DFT results

Crystal	Symmetry	Functional	Result
Cd2Hg2Mg5ZnSe10	Pm	HSE06	median energy of optical transitions 6.142 eV
AlGa3TeSeS2	Cm	r2SCAN+D3(BJ)	median energy of optical transitions 5.306 eV; excess enthalpy over a mechanical mixture of Cm Ga4TeSeS2 and Cm Al4TeSeS2 -28.44 meV/atom
ScTaO4	Pnc2	BEEF-vdW	median energy of optical transitions 7.176 eV
K2H2SSe	P-1	PBE0	median energy of optical transitions 9.666 eV
pyrochlore Lu2Ge2O7	-	r2SCAN	median energy of optical transitions 10.32 eV
chalcopyrite ZnSiAs2	-	r2SCAN	median energy of optical transitions 4.263 eV
Ba3As2S8	P-3m1	LDA	median energy of optical transitions 5.564 eV
AgGaP2SeS5	P1	HSE06+D3	median energy of optical transitions 6.789 eV; excess enthalpy over a mechanical mixture of C2 AgGaP2S6 and C2 AgGaP2Se6 1.171 meV/atom
pyrochlore Lu2Sn2O7	-	HSE03	median energy of optical transitions 10.47 eV
Pb2MoO5	I4mm	ωB97X	median energy of optical transitions 12.52 eV
Si2Sb2TeS5	P1	r2SCAN+D3(BJ)	median energy of optical transitions 3.794 eV; excess enthalpy over a mechanical mixture of R-3 SiSbTe3 and R-3 SiSbS3 7.140 meV/atom
B2CS	I-42d	rMGGAC	median energy of optical transitions 8.252 eV